According to PBEsol, the aluminum antimonide AlSb has a crystallographic density D_x of 4.236 g/cm3, an avg. NN distance r_NN of 2.665 Å, a lattice parameter a of 6.156 Å and a d_min(Al–any atom) of 2.665 Å. When it is measured, the density is 4.26 g/cm³ (cubic, 298 K) and a = 6.13 Å (single crystal, 300 K).
According to PBEsol, cubic intermetallic Co3Ni (Pm-3m, cubic) has a crystallographic density D_x of 9.423 g/cm3, an avg. NN distance r_NN of 2.448 Å, a lattice parameter a of 3.462 Å and a d_min(Ni–any atom) of 2.448 Å.
According to rev-vdW-DF2, orthorhombic Ge2O3 (Cmcm, orthorhombic) has a crystallographic density D_x of 5.470 g/cm3, an avg. NN distance r_NN of 1.962 Å, a lattice parameter a of 2.883 Å, a b of 10.71 Å, a c of 7.600 Å and an average first-shell bond length around the Ge site of 2.292 Å.
At the PBEsol level, orthorhombic gallium aluminum arsenide Ga2AlAs3 (Imm2, orthorhombic) shows a crystallographic density D_x of 4.750 g/cm3, an avg. NN distance r_NN of 2.453 Å, a lattice parameter a of 4.014 Å, a b of 12.03 Å, a c of 5.664 Å and an average distance from the As site to its 4 nearest neighbors of 2.455 Å.